First-principles data

| compound | space group | system | method | remark | heat of formation [eV atom⁻¹] |
|---|---|---|---|---|---|
| 1T'-molybdenum ditelluride | - | isolated sheet, 1-layer | r2SCAN+D3(BJ) | - | -0.2 |
| Sn3Si2GeO12 | P2 | - | r2SCAN+D3(BJ) | doubtful: it includes the strain energy of another functional's geometry | -2.1 |